Calculated properties

monoclinic ordered Pb2SnTe2.5Se0.5 (C2/m) was studied in HSE06, where its calculated energy band gap equals 0.66 eV.
The (11-20) face of hexagonal AgLiC2 (P-6m2) (3.8 Å film) was studied in HSE06, where its calculated energy band gap equals 3.87 eV.
The (100) face of tetragonal MnSr2O3F (P4/nmm) (3.8 Å film) was studied in optB88-vdW (remark: not the ground state), where its calculated energy band gap equals 0.20 eV.
tetragonal GaMn4Hf5 (P4/mmm) was studied in HSE06, where its calculated energy band gap equals 0.00 eV.